Simulation summary

| compound | symmetry | system | method | result |
|---|---|---|---|---|
| cubic Laves phase PuPt2 | - | - | DFT (LDA) | elastic modulus C44 103.8 GPa; max. atomic spin moment m_s 4.885 μ_B; Hill-averaged Poisson ratio 0.304; aggregate compressional wave velocity V_P 4.069 km s⁻¹; S-wave velocity of the polycrystalline material 2.160 km s⁻¹; Θ_D (elastic) 274.9 K |
| Mg2CuAlSe4 | I-4 | at 6 GPa | GLLB-SC | hole conductivity effective mass (directional harmonic mean) 0.652 m_e |